With r²SCAN+rVV10, we obtain for a film of rhombohedral BaTiO<sub>3</sub>(11-20) on tetragonal CdSnP<sub>2</sub>(110) a W<sub>sep</sub> of 1.08 J/m², a smallest cross-interface atomic separation of 2.11 Å and a dipole potential step across the interface of -1.86 eV. Calculations on a film of orthorhombic PtGe(001) on monoclinic In<sub>6</sub>S<sub>7</sub>(100) with r²SCAN+rVV10 (remark: this method failed a lab check: work of separation) yield a W<sub>sep</sub> of 1.26 J/m².